In2O (space group P-3m1)
functional: DFT (PBEsol)
density of states within about 0.2 eV of the Fermi level: 0.201 states/eV per atom
mean Fermi velocity: 6.702 10⁵ m/s
elastic constant C11: 81.86 GPa
elastic constant C12: 28.25 GPa
elastic constant C13: 15.72 GPa
elastic constant C33: 37.75 GPa

Al3Cr (space group I4/mmm), +2% uniaxial strain along [001], other dimensions held
functional: SOGGA11
remark: not the ground state
density of states within about 0.2 eV of the Fermi level: 0.553 states/eV per atom
spin polarisation near the Fermi level: 24.36 %
largest spin moment on one atom: 1.889 μB

L12 TiPd3 (space group Pm-3m)
functional: hybrid DFT (HSE06)
remark: doubtful: the average over energy may be far from the value at the Fermi level itself, and can even change the other way
density of states within about 0.2 eV of the Fermi level: 0.304 states/eV per atom
mean Fermi velocity: 3.142 10⁵ m/s

Al3CuMo2 (space group P4/mmm), -1% biaxial strain in the (001) plane
functional: r2SCAN+D3(BJ)-ATM
density of states within about 0.2 eV of the Fermi level: 0.494 states/eV per atom
energy relative to the unstrained cell: 2.297 meV/atom
mean in-plane stress, positive in tension: -2.672 GPa

CrNiPPt4 (space group P4/mmm)
functional: hybrid DFT (HSE06)
density of states within about 0.2 eV of the Fermi level: 0.376 states/eV per atom
spin polarisation near the Fermi level: 38.91 %
largest spin moment on one atom: 3.451 μB

Re3S2Se2Te2 (space group P3m1)
functional: HSE06+D3(BJ)
density of states within about 0.2 eV of the Fermi level: 0.382 states/eV per atom

C11b AlCr2 (space group I4/mmm), +2% uniaxial strain along [100]
functional: MS-B86bl
density of states within about 0.2 eV of the Fermi level: 0.778 states/eV per atom
mean Fermi velocity: 3.007 10⁵ m/s

Pd2PtZn6 (space group C2/m)
functional: HSE12
density of states within about 0.2 eV of the Fermi level: 0.195 states/eV per atom

MnNi3S4 (space group P-43m)
functional: optB88-vdW+SOC
density of states within about 0.2 eV of the Fermi level: 0.545 states/eV per atom

GeIn2Te4 (space group I-4m2)
functional: DFT (LDA)
density of states within about 0.2 eV of the Fermi level: 0.607 states/eV per atom

HfMoS6Sn (space group P3m1)
functional: TPSS
density of states within about 0.2 eV of the Fermi level: 0.201 states/eV per atom

C3Ge2Pb5 (space group P3m1)
functional: WC
density of states within about 0.2 eV of the Fermi level: 0.287 states/eV per atom